Simulation summary

Task: estimate the r2SCAN+rVV10 result for orthorhombic TlGeBr3 in Pna2_1.
Answer: magnetic moment 0.0 Bohr magnetons per atom

Task: estimate the rev-vdW-DF2 result for orthorhombic LiBrO4 in Cmcm.
Answer: calculated density 3.29 g/cm3

Task: estimate the DFT-r2SCAN result for tetragonal VYGe in I4/mmm.
Answer: calculated density 6.03 g/cm3, formation energy ΔEcp relative to the most competing phases 115 meV/atom, cohesive energy 4.83 eV/atom and electronic DOS g(EF) 0.61 per eV per atom

Q: What does DFT-PBE give for NiHfTa2O8 in Cmm2?
A: The cell volume per atom is 12 A^3/atom.

Q: What does DFT-r2SCAN give for tetragonal BeRu4V2As in P4/mmm?
A: The cell volume per atom is 13 A^3/atom.

Task: estimate the TASK result for rhombohedral BiAgTe2 in R-3m.
Answer: theoretical min. direct gap minus Eg (TASK mGGA) 1.32 eV

Task: estimate the DFT-r2SCAN result for monoclinic ZnB2O4 in Pc.
Answer: magnetic moment 0.0 Bohr magnetons per atom

Task: estimate the DFT-HSE06 result for orthorhombic Zn2CdLi3Sb3 in Imm2.
Answer: theoretical smallest direct gap 1.38 eV

Task: estimate the r2SCAN+rVV10 result for PbCsI2Br perovskite in P4/mmm.
Answer: theoretical energy gap 1.6 eV

Task: estimate the DFT-r2SCAN result for monoclinic PtSc4Si in P2_1/m.
Answer: formation enthalpy -0.8 eV/atom

Task: estimate the DFT-r2SCAN result for orthorhombic In2PtAc in Cmcm.
Answer: cell volume per atom 26 A^3/atom

Q: What does DFT-PBE give for tetragonal TaNa3Te4 in P-42_1c?
A: The magnetic moment is 0.0 Bohr magnetons per atom.